Computed values

Crystal; System; Theory; Remark; ¹¹⁵In quadrupole coupling C_Q (eQV_zz/h) [MHz]
underdense amorphous InGaZnO₄ of density 5.24 g/cm³; "In atom (bonded to 5 O; 2.44 Å from the defect) at an O vacancy holding two H (charge +2; as one H on metal and a hydroxyl; the missing O was bonded to 2 In and 1 Ga; nearest metals Ga at 1.8 Å, In at 2.3 Å, In at 2.4 Å, Ga at 3.2 Å and In at 3.4 Å)"; LAK on r²SCAN geometries; "such values missed their lab check, which had only other elements; a learned potential made the glass"; 244